Formula & System & Method & Remark & log₁₀ A (pre-exponential factor A in s⁻¹, with zero-point correction, 25 °C) & log₁₀ A (pre-exponential factor A in s⁻¹, with zero-point correction, 400 °C) & log₁₀ A (pre-exponential factor A in s⁻¹, with zero-point correction, 900 °C) \\
\hline
a-ZnSnO3 & reaction Sn-O + H2O → Sn-OH + H-O of one molecule with one Sn-O bond, one 2.29 Å bond taken as a low-product site, its attacked Sn bound to 6 O and its leaving O bound to 2 Zn and 2 Sn at 97°, 102° and 133° to the bond & transition-state theory on r2SCAN+rVV10 & not checked against measurements; a learned potential made the glass; other bonds change too; the attacked bond doesn't fully break; no tunnelling or back reaction & 15.1 & 14.1 & 13.8 \\